Simulation summary

| crystal | space group | case | theory | remark | electron–phonon coupling strength (Huang–Rhys factor) in charge state +2, from the geometry of charge state +1 | effective harmonic phonon energy of the q = +2 potential energy curve in the +2/+1 configuration coordinate diagram [meV] | effective harmonic phonon energy of the q = +1 potential energy curve in the +2/+1 configuration coordinate diagram [meV] | emission FWHM at 0 K for hole capture in charge state +1 [eV] |
|---|---|---|---|---|---|---|---|---|
| α-aluminum(III) oxide | R-3c, #167 | H interstitial complexed with F at the O position (H_i–F_O), net spin moment: 0 μB for charge +2, 1 μB for charge +1, metastable defect configuration for charge +2 | HISS | one charge is never the lowest (negative U); the pair isn't bound at some charges; one vibration describes it poorly; such values missed their lab check | 35 | 145 | 72 | 0.72 |